According to r2SCAN, Zr2Cu2Si3 (space group Cmcm) has an unscreened Drude plasma energy of 2.71 eV, a smallest principal value of unscreened ħω_p of 2.29 eV, an energy of the lowest-lying plasmon of 17.75 eV, a total solar absorptance of an opaque surface of 45 %, a light transmittance τv of a 10 nm layer of 19 % and a spectral width of the indefinite-permittivity range of 0.00 eV.
According to r2SCAN, PaO(AsO4) (space group C2/c) has a formation energy from the elements of -2.6 eV per atom.
At the r2SCAN+rVV10 level, C17H12ClNO5 (space group P-1) shows a size of the Cl NMR quadrupolar coupling CQ of 69.6 MHz and a Cl NQR frequency ν_NQR (highest line) of 34.9 MHz.
According to r2SCAN, Pt2Sc2Zn15 (space group R-3m) has a colour parameter L* of 79, a CIE 1976 a* coordinate of 1, a b* of 6 and a C* of 7.